{"formula": "In2CdBr4", "sg": "Pbam", "xc": "HSEsol", "heat of formation [eV per atom]": -0.8}
{"formula": "Pd4Mo", "sg": "R-3m", "xc": "r²SCAN+rVV10", "heat of formation [eV per atom]": 0.0}
{"formula": "Sr4GeN4", "sg": "P21/c", "xc": "DFT (r2SCAN)", "heat of formation [eV per atom]": -0.8}
{"formula": "Ru5Ta3B2", "sg": "P4/mbm", "xc": "DFT (PBEsol)", "heat of formation [eV per atom]": -0.5}
{"formula": "In4GeSb4", "sg": "I4/m", "xc": "r²SCAN+rVV10", "heat of formation [eV per atom]": 0.1}
{"formula": "Nd3GdAl4O12", "sg": "Pm", "xc": "DFT (r2SCAN)", "heat of formation [eV per atom]": -3.6}
{"formula": "PdLi2Br4", "sg": "C2/m", "xc": "r²SCAN+rVV10", "heat of formation [eV per atom]": -1.1}
{"formula": "LiNaS", "sg": "P4/nmm", "xc": "DFT (r2SCAN)", "heat of formation [eV per atom]": -1.4}
{"formula": "CoTa2", "sg": "I4/mcm", "xc": "DFT (r2SCAN)", "heat of formation [eV per atom]": -0.2}
{"formula": "NO2NbF6", "sg": "Cmmm", "xc": "r²SCAN+rVV10", "heat of formation [eV per atom]": -2.3}
{"formula": "In2IrSm", "sg": "Cmcm", "xc": "DFT (r2SCAN)", "heat of formation [eV per atom]": -0.7}
{"formula": "PtSrSi2", "sg": "Cmcm", "xc": "r²SCAN+rVV10", "heat of formation [eV per atom]": -0.8}